First-principles data

low-density a-InGaZnO4 model with ρ = 5.53 g·cm⁻³, O atom (of a hydroxyl; neighbours Zn at 1.98 Å (which has 4 O), In at 2.15 Å (5 O), In at 2.49 Å (6 O); H at 1.020 Å; 1.02 Å from the defect) at interstitial H (charge +1; as a hydroxyl; nearest metals Zn at 2.3 Å, Ga at 2.5 Å, In at 2.6 Å, Zn at 2.8 Å and In at 2.9 Å), spectrum broadened by 1 eV, photon energies calibrated using the experimental ZnO peak
functional: LAK with a full core hole on r²SCAN geometries
remark: such values missed their lab check; a learned potential made the glass
E_onset (O K-edge, σ = 0.25 Mb): 533.27 eV
center of gravity of the O K-edge absorption from 528 to 548 eV: 539.51 eV
O K-edge NEXAFS peak position (1st of 3): 534.7 eV
O K-edge absorption peak energy (2nd of 3 peaks): 536.8 eV
O K-edge XAS peak energy E_peak (3rd of 3): 540.1 eV

alpha-quartz SiO2 (space group P3221), Al on Si's site next to S on O's site, in its lowest form at each charge
functional: HSE06
remark: the supercell may bias an open shell's anisotropy; not checked against measurements
lowest eigenvalue of the elastic dipole tensor in charge state 0 (positive for lattice expansion): 1.3 eV
intermediate eigenvalue of the elastic dipole tensor in charge state 0 (positive for lattice expansion): 4.1 eV
largest principal value of the elastic dipole tensor in charge state 0 (positive for lattice expansion): 8.3 eV

BiSbTe3 (space group P2/m), W on Sb's site, an ordered alloy
functional: HSE06
remark: an unsure finite-size correction; spin-orbit coupling matters here, and is left out; less sure for a partly filled d or f shell; a charge may not be stable; this method missed its lab check
transition level ε(+1/0) measured from the VBM: 0.02 eV
transition level ε(+1/0) measured down from the CBM: 0.61 eV

Sn-alloyed polar Pca2₁ ZrO2 with Sn on 6.25% of cation sites, (111)-oriented film, ε = -2% (biaxial), one Zr30Sn2O64 special quasirandom structure, monodomain, x1 along the long cell axis, x3 along P referenced to fluorite
functional: PBEsol
remark: not checked against measurements
elastic stiffness C44: 85 GPa
elastic stiffness C55: 91 GPa
elastic stiffness C66: 128 GPa

amorphous Ga-Zn oxide (Ga:Zn = 5:1), O atom (bonded to 3 Ga at 1.81 to 2.04 Å), defect-free, quenched sample 8
functional: LAK on r²SCAN geometries
remark: such values missed their lab check; a learned potential made the glass
¹⁷O QCC (C_Q): 5.14 MHz

V_O near the amorphous-Al2O3/SnO(001) interface, 2.7 Å into the amorphous Al2O3 from interface 1, total charge +1, reaction: H in the O vacancy → the vacancy + H on a nearby anion
functional: r²SCAN+rVV10
remark: one path at one site in one model; the end is hardly a minimum; the products have a lower arrangement; not checked against measurements
Ea,rev: 0.02 eV
energy change of the reaction (products minus reactants): 2.25 eV

amorphous InZnO_x (In/Zn = 1/2), O atom (bonded to 1 In and 3 Zn at 1.99 to 2.30 Å), undefected host, quenched structure no. 6
functional: LAK on r²SCAN geometries
remark: such values missed their lab check; a learned potential made the glass
¹⁷O QCC (C_Q): -1.98 MHz

initially bare GaAs(110), after adsorbing 6.7 HBr per nm², reaction HBr(g) → HBr(surface, split or whole), 1.35 nm² cell
functional: r²SCAN+rVV10
remark: this method missed its lab check on metals; a rebuilt layer, which a real surface needn't reach
average reaction energy from zero to this coverage: -1.23 eV
mean ΔE_rxn from 4.4 nm⁻² up to this coverage: -0.38 eV